Calculated properties

rhombohedral AlB (0001) in R-3m by DFT (r2SCAN) → surface energy 1.05 J/m2
rhombohedral SSe3Zn4 (11-23) in R3m by DFT (r2SCAN) → surface energy 0.59 J/m2
cubic S3TeZn4 (331) in P-43m by DFT (r2SCAN) → surface energy 0.54 J/m2
trigonal As2CoO6 (10-11) in P-31m by DFT (r2SCAN) → surface energy 1.03 J/m2
monoclinic gallium telluride (20-1) in C2/m by r²SCAN+rVV10 → surface energy 0.13 J/m2
rhombohedral AlMgO4Sc (10-11) in R3m by DFT (r2SCAN) → surface energy 1.32 J/m2
orthorhombic LaN2Ti2 (001) in Immm by DFT (r2SCAN) → surface energy 1.16 J/m2
monoclinic Ga2O9Y4 (001) in P2_1/c by DFT (r2SCAN) → surface energy 1.32 J/m2
CaIr2GaSi in P4/nmm, (113) surface by DFT (r2SCAN) → surface energy 1.62 J/m2
rhombohedral Ge2HgSb2 (10-11) in R-3m by r²SCAN+rVV10 → surface energy 0.59 J/m2
CSnV2 MAX phase (10-12) by DFT (r2SCAN) → surface energy 1.59 J/m2
trigonal BaIO6Tl (2-1-12) in P312 by DFT (r2SCAN) → surface energy 0.87 J/m2
skutterudite BaRu4Sb12 (110) by DFT (r2SCAN) → surface energy 0.98 J/m2
hexagonal Ti2Zr (0001) in P6/mmm by DFT (r2SCAN) → surface energy 1.97 J/m2
Zr2NbSi2 in P4/mbm, (210) surface by DFT (r2SCAN) → surface energy 2.50 J/m2
tetragonal In3Tm2 (100) in P4/m by DFT (r2SCAN) → surface energy 1.01 J/m2
orthorhombic AlCuMg2Se4 (120) in Pmn2_1 by r²SCAN+rVV10 → surface energy 0.56 J/m2
orthorhombic Cu4LaO8Sr2 (021) in Cmmm by DFT (r2SCAN) → surface energy 0.83 J/m2
tetragonal Ag2HgSnTe4 (211) in I-42m by r²SCAN+rVV10 → surface energy 0.40 J/m2
orthorhombic HMn3O6 (101) in Pnma by DFT (r2SCAN) → surface energy 0.60 J/m2
orthorhombic Br4Na2Zn (121) in Pnma by DFT (r2SCAN) → surface energy 0.19 J/m2
rhombohedral LaMg2Ni9 (0001) in R-3m by DFT (r2SCAN) → surface energy 1.89 J/m2
tetragonal Ga2Ir2Y (113) in P4/nmm by DFT (r2SCAN) → surface energy 1.59 J/m2
trigonal BaCdGa4O8 (0001) in P-31m by DFT (r2SCAN) → surface energy 0.99 J/m2